First-principles data

* MgGa2TeSe3 (P1): HSE calculated band gap 2.63 eV
* intermetallic Au2CuGa (P4/mmm): r²SCAN interband ε2 (3 eV) 11, interband ε2 (5 eV) 5.1